crystal; symmetry; theory; result
cubic HfFeRhSn; F-43m; r2SCAN meta-GGA; "hafnium 5d density of states at the Fermi energy per eV per hafnium atom 0.27; iron 3d density of states at the Fermi energy per eV per iron atom 0.65; rhodium 4d density of states at the Fermi energy per eV per rhodium atom 0.25; tin 5s density of states at the Fermi energy per eV per tin atom 0.013; tin 5p density of states at the Fermi energy per eV per tin atom 0.13"
trigonal ordered Ba0.5Sr0.5AgBi; P-3m1; r²SCAN+rVV10; "barium 5d density of states at the Fermi energy per eV per barium atom 0.002; strontium 4d density of states at the Fermi energy per eV per strontium atom 0.001; silver 4d density of states at the Fermi energy per eV per silver atom 0.001; bismuth 6s density of states at the Fermi energy per eV per bismuth atom 0.001; bismuth 6p density of states at the Fermi energy per eV per bismuth atom 0.010"
orthorhombic HfZr2Ir2CuAl3; Amm2; r2SCAN meta-GGA; "hafnium 5d density of states at the Fermi energy per eV per hafnium atom 0.28; zirconium 4d density of states at the Fermi energy per eV per zirconium atom 0.34; iridium 5d density of states at the Fermi energy per eV per iridium atom 0.33; copper 3d density of states at the Fermi energy per eV per copper atom 0.042; aluminum 3p density of states at the Fermi energy per eV per aluminum atom 0.13"
orthorhombic Pd3Cu3Al2; Pmmm; r2SCAN meta-GGA; "palladium 4d density of states at the Fermi energy per eV per palladium atom 0.16; copper 3d density of states at the Fermi energy per eV per copper atom 0.12; aluminum 3p density of states at the Fermi energy per eV per aluminum atom 0.39"